ordered Ge0.5Si2.5P4 (space group Pm, No. 6) by PET-OMat-S (machine-learned potential) -> highest phonon frequency at q = 0 for the cell used in the calculation 531.8 cm^-1
CdCl2-type cadmium bromide by PBE+D3(BJ) -> highest phonon frequency at q = 0 for the cell used in the calculation 158.6 cm^-1
Ge2Bi2S5 (space group Cm, No. 8) by PET-OMat-S (machine-learned potential) -> highest phonon frequency at q = 0 for the cell used in the calculation 267.2 cm^-1
tantalum phosphide (space group Fdd2, No. 43) by DFT (r2SCAN) -> highest phonon frequency at q = 0 for the cell used in the calculation 412.2 cm^-1
Ba3SrZr2O8 (space group Amm2) by SevenNet-0 (machine-learned potential) -> highest phonon frequency at q = 0 for the cell used in the calculation 773.3 cm^-1, mixing enthalpy with respect to I4/mmm Sr2ZrO4 and I4/mmm Ba2ZrO4 8.218 meV/atom
BAlAs2 (space group P3m1, No. 156) by DFT-PBEsol -> highest phonon frequency at q = 0 for the cell used in the calculation 622.8 cm^-1
Ca4TeSe3 (space group Pm-3m) by PET-OMat-S (machine-learned potential) -> highest phonon frequency at q = 0 for the cell used in the calculation 222.5 cm^-1, mixing enthalpy with respect to Fm-3m CaSe and Fm-3m CaTe 34.47 meV/atom
Si3C5 (space group P-43m, No. 215) by MACE-MPA-0 (machine-learned potential) -> highest phonon frequency at q = 0 for the cell used in the calculation 721.0 cm^-1, ΔE_mix vs. Fd-3m C and Fd-3m Si 174.1 meV/atom
Ba2Sr3CdO6 (space group Pmm2, No. 25) by SevenNet-l3i5 (machine-learned potential) -> highest phonon frequency at q = 0 for the cell used in the calculation 423.9 cm^-1
rubidium hexafluoronickelate(IV) (space group Fm-3m, No. 225) by DFT-PBEsol -> highest phonon frequency at q = 0 for the cell used in the calculation 632.7 cm^-1
Cs2AgBi (space group Cmcm, No. 63) by DFT-PBE -> highest phonon frequency at q = 0 for the cell used in the calculation 153.0 cm^-1
TiIn3 (space group Imm2, No. 44) by SevenNet-0 (machine-learned potential) -> highest phonon frequency at q = 0 for the cell used in the calculation 167.8 cm^-1, ΔE_mix vs. P63/mmc Ti and P63/mmc In -80.25 meV/atom
PbGe3SSeTe2 (space group Pmm2, No. 25) by SevenNet-l3i5 (machine-learned potential) -> highest phonon frequency at q = 0 for the cell used in the calculation 214.8 cm^-1
cubic barium titanate by DFT-PBE -> highest phonon frequency at q = 0 for the cell used in the calculation 706.7 cm^-1
ordered Sn0.25Si0.25Ge0.5 (space group Cm, No. 8) by GFN1-xTB (tight binding) -> highest phonon frequency at q = 0 for the cell used in the calculation 357.1 cm^-1, mixing enthalpy with respect to P63mc SiGe and P63mc SnGe -46.79 meV/atom
CsRbMg2Cl6 (space group P-6m2) by PBE+D3(BJ) (remark: doubtful) -> highest phonon frequency at q = 0 for the cell used in the calculation 374.4 cm^-1
RbO3I (space group R3m, No. 160) by DFT (r2SCAN) -> highest phonon frequency at q = 0 for the cell used in the calculation 794.3 cm^-1
ordered CsAgI1.5Cl1.5 (space group Fmm2, No. 42) by MACE-MPA-0+D3(BJ) (machine-learned potential) -> highest phonon frequency at q = 0 for the cell used in the calculation 279.9 cm^-1
ordered Zn0.25Cd0.75Te (space group P-43m, No. 215) by PET-MAD-S 1.6 (machine-learned potential) -> highest phonon frequency at q = 0 for the cell used in the calculation 164.5 cm^-1, mixing enthalpy with respect to F-43m CdTe and F-43m ZnTe 5.321 meV/atom
VFeBi (space group F-43m, No. 216) by DFT (r2SCAN) -> highest phonon frequency at q = 0 for the cell used in the calculation 310.7 cm^-1
TiGe2O6 (space group C2, No. 5) by DFT-PBEsol -> highest phonon frequency at q = 0 for the cell used in the calculation 944.5 cm^-1, mixing enthalpy with respect to P3121 GeO2 and P3121 TiO2 -1.704 meV/atom
ZrSi2GeO8 (space group P2/m, No. 10) by rigid-ion Morse (force field) -> highest phonon frequency at q = 0 for the cell used in the calculation 993.6 cm^-1, mixing enthalpy with respect to P2/m ZrGe3O8 and P2/m ZrSi3O8 2.873 meV/atom
Na2BrCl (space group P4/mmm) by DFT-PBEsol -> highest phonon frequency at q = 0 for the cell used in the calculation 180.9 cm^-1, mixing enthalpy with respect to Fm-3m NaCl and Fm-3m NaBr 11.66 meV/atom
ordered Ba0.75Sr0.25S (space group Pm-3m, No. 221) by DFT-PBE -> highest phonon frequency at q = 0 for the cell used in the calculation 187.4 cm^-1, mixing enthalpy with respect to Fm-3m SrS and Fm-3m BaS 24.73 meV/atom
Ca3AsSb (space group Pm-3m, No. 221) by MACE-MPA-0 (machine-learned potential) -> highest phonon frequency at q = 0 for the cell used in the calculation 309.8 cm^-1
ordered LiBr0.5Cl0.5 (space group P4/mmm, No. 123) by DFT-PBEsol -> highest phonon frequency at q = 0 for the cell used in the calculation 277.3 cm^-1, mixing enthalpy with respect to Fm-3m LiCl and Fm-3m LiBr 15.40 meV/atom
brucite (H2MgO2) by PBE+D3(BJ) -> highest phonon frequency at q = 0 for the cell used in the calculation 3749 cm^-1
SnTiO4 (space group Pmn21, No. 31) by DFT-PBE -> highest phonon frequency at q = 0 for the cell used in the calculation 742.1 cm^-1
Na2VBiO6 (space group R3, No. 146) by revPBE -> highest phonon frequency at q = 0 for the cell used in the calculation 687.0 cm^-1
Ag10NiPdSn4 (space group Fmm2, No. 42) by PET-OMat-S (machine-learned potential) -> highest phonon frequency at q = 0 for the cell used in the calculation 155.3 cm^-1, mixing enthalpy with respect to Pmm2 Ag5NiSn2 and Pmm2 Ag5PdSn2 -0.425 meV/atom
ordered WSe1.5S0.5 (space group Cm, No. 8) by PET-OMat-S+D3(BJ) (machine-learned potential) -> highest phonon frequency at q = 0 for the cell used in the calculation 394.5 cm^-1, mixing enthalpy with respect to R3m WS2 and R3m WSe2 -0.019 meV/atom
gallium phosphide by PBE+D3 -> highest phonon frequency at q = 0 for the cell used in the calculation 359.3 cm^-1